First-principles data

O atom adsorbed on the clean Rh(111) surface, adsorbate loading of 1.01 per nm² by r2SCAN+rVV10 -> shortest O-Rh bond length between adsorbate and surface 1.97 Å